Calculated properties

compound; space group; case; theory; surface energy [J/m²]
SnPdRh₂(1 0 0); I4/mmm; 4.1 Å thick layer; PET-OMAD-S (machine-learned potential); 1.79
Ni₄YSb₂(1 0 0); P4₂/mnm; 11.1 Å thick layer; r2SCAN; 1.19